DFT results

[DFT (PBEsol)] B20 RhSn (0 0 1), film thickness 5.1 Å: avg. NN distance rNN = 2.626 Å, film thickness t from the outermost nuclear positions = 3.461 Å, minimum nearest-neighbour distance = 2.588 Å
[DFT (PBE)] InGa3As4 [Cm], (010) surface, 4.1 Å film: avg. NN distance rNN = 2.456 Å, film thickness t from the outermost nuclear positions = 2.895 Å, minimum nearest-neighbour distance = 2.429 Å
[r2SCAN meta-GGA] HfTiGeSi3 (1 0 0) [C2], film thickness 8.6 Å: avg. NN distance rNN = 2.524 Å, film thickness t from the outermost nuclear positions = 6.812 Å, minimum nearest-neighbour distance = 2.400 Å
[DFT (PBEsol)] YGaPb [P-62m], (10-10) surface, 13.3 Å film: avg. NN distance rNN = 2.846 Å, film thickness t from the outermost nuclear positions = 11.19 Å, minimum nearest-neighbour distance = 2.772 Å
[PBE+D3(BJ)] Nb3MoS8 [Cm], two-dimensional (2D) nanosheet, 2-layer: avg. NN distance rNN = 2.438 Å, separation of the outermost nuclei along the surface normal = 9.067 Å, average layer spacing d_avg = 5.913 Å
[DFT (PBEsol)] CuBiOTe [P4/nmm], (100) surface, 6.0 Å film: avg. NN distance rNN = 2.355 Å, film thickness t from the outermost nuclear positions = 4.458 Å, minimum nearest-neighbour distance = 2.155 Å
[DFT (PBE)] Be3ZnSTeSe2 [Cm], (010) surface, 11.4 Å film: avg. NN distance rNN = 2.207 Å, film thickness t from the outermost nuclear positions = 10.91 Å, minimum nearest-neighbour distance = 2.021 Å
[DFT (PBEsol)] HfPdSi [Pnma], (010) surface, 3.9 Å film: avg. NN distance rNN = 2.551 Å, film thickness t from the outermost nuclear positions = 2.527 Å, minimum nearest-neighbour distance = 2.484 Å
[DFT (PBEsol)] CuZnO2 [Pmma], (110) surface, 3.9 Å film: avg. NN distance rNN = 1.927 Å, film thickness t from the outermost nuclear positions = 1.397 Å, minimum nearest-neighbour distance = 1.886 Å
[DFT (PBEsol)] AuInSn (0001) [R-3m], film thickness 15.3 Å: avg. NN distance rNN = 2.839 Å, film thickness t from the outermost nuclear positions = 13.22 Å, minimum nearest-neighbour distance = 2.809 Å
[DFT (PBE)] SiC (11-20) [R-3m], film thickness 6.2 Å: avg. NN distance rNN = 1.680 Å, film thickness t from the outermost nuclear positions = 4.715 Å, minimum nearest-neighbour distance = 1.352 Å
[DFT (PBEsol)] AgAl6 (11-20) [R-3], film thickness 7.5 Å: avg. NN distance rNN = 2.751 Å, film thickness t from the outermost nuclear positions = 6.766 Å, minimum nearest-neighbour distance = 2.723 Å